Calculated properties

| formula | case | functional | total spin population on the Al atoms [electrons] | total spin population on the Cr atoms [electrons] | total spin population on the O atoms [electrons] |
|---|---|---|---|---|---|
| α-aluminium oxide | substitutional Cr impurity at the Al site, charge 0, spin 3/2, about C3 symmetry | HSE | 0.03 | 2.82 | 0.15 |